Calculated properties

Compound  Space group  System  Theory  Remark  Frequency of the lowest Γ-point optical mode (negative values denote imaginary frequencies) [cm^-1]
Zn3GeS4  Pmm2  -  PBEsol  -  31.01
Mn3Ni2  P4/mmm  -  PBEsol  doubtful  83.44
Ag2HfTeO6  Fm-3m  -  PET-OMat-S+D3(BJ) (machine-learned potential)  -  -170.9
C8H6I4  P-1  -  PET-OMAD-S+D3(BJ) (machine-learned potential)  -  38.06
Zr2Co2Cu  Immm  -  EAM (force field)  doubtful: it relaxed to a cell whose proportions differ from the given one's by over 8%  55.98
CaHgGe  P63/mmc  -  PBEsol  -  -93.68
SrCaSi4O10  P1  -  MACE-MPA-0 (machine-learned potential)  doubtful  89.99
Zr2Au4Ga3  C2/m  -  PET-MAD-S 1.6 (machine-learned potential)  -  34.09
Hf2CAs  P63/mmc  -  optPBE-vdW  -  75.78
Mn2Ru3Pt2Ni3  P4/mmm  -  PET-OMat-S (machine-learned potential)  -  52.91
C31H16Br2N9  P-1  pressurized to 3 GPa  r²SCAN+D3(BJ)  -  19.02
Ni2AuIn4  R-3m  -  PBEsol  -  74.45
Al5S6  C2/m  -  PET-OMat-S (machine-learned potential)  -  133.6
Ga4BAs3Sb2  Cm  -  PBEsol  -  54.59
C10H4Cl5NO2S  P-1  -  rVV10  -  35.20
La2Co2Ga  R-3m  -  PBEsol  -  34.01